First-principles data

Compound & Symmetry & Case & Theory & Remark & Result & expt. \\
\hline
NbTiO4 & I-4m2 & - & GGA-PBEsol & - & net moment 0.09 μB per atom & - \\
InOBr & Pmmn & 2D sheet, 2-layer-thick film & HSE06@PBE & - & theoretical band gap 3.27 eV & - \\
BaLiF3 & Pm-3m & neutral point defect V_{Ba}, 40-atom supercell, elemental reference states & AM05 & doubtful: it includes the strain energy of another functional's geometry & defect formation energy 13.04 eV & - \\
ordered Mg0.5Cd0.5Se0.25Te0.75 & Pmmm & neutral point defect Se_{Te} (next to 2 Cd and 4 Mg), 32-atom host supercell & GGA-PBEsol & - & density of states within about 0.4 eV of the Fermi level 0.161 states/eV per atom & - \\
Zr4H7O & P-43m & - & MACE-MPA-0 (machine-learned potential) & - & bulk modulus 152 GPa & - \\
zinc-blende AlP & F-43m & (110) face, 7.7-Å-thick slab & HSE06@PBE & - & theoretical smallest direct gap 2.553 eV & bulk AlP (cubic, F-43m): smallest direct gap 3.6 eV (4.2 K, at Γ point) \\
ordered AlP0.5As0.25Sb0.25 & Pmm2 & - & GGA-PBEsol & doubtful & static permittivity 11.7 & - \\
Na2CaOF2 & P4/mmm & - & HSE06@PBE & - & theoretical widest gap near the Fermi level 3.769 eV; theoretical gap between filled and empty levels 3.769 eV & - \\
Cu2AgNi & P4mm & (110) face, 3.8-Å-thick slab & r²SCAN & - & surface energy 1.57 J/m² & - \\
Cd3ZnTe3Se & Amm2 & - & r²SCAN & - & theoretical band gap 1.08 eV & - \\
Ge4H & - & sheet, with Br for the outermost H & HSE & - & electron affinity 4.93 eV & - \\
Sc3AlN4 & C2/m & - & r²SCAN & - & shortest distance between two atoms 2.128 Å & - \\
Bi2TaNbO8 & Pm & - & GGA-PBEsol & - & volume 13.9 Å³ per atom & - \\
ordered Cd0.2Zn0.8Se & R3m & (11-20) face, 8.1-Å-thick slab & PET-MAD-S 1.6+D3(BJ) (machine-learned potential) & - & surface energy 0.53 J/m² & - \\
ordered NiGaS2Br1.5Cl0.5 & - & 2D sheet & r²SCAN & doubtful & spin polarisation near the Fermi level 35.05 % & - \\
NiAs-type TiS & - & (10-10) face, 5.5-Å-thick slab & DFT-LDA & - & surface energy 1.34 J/m² & - \\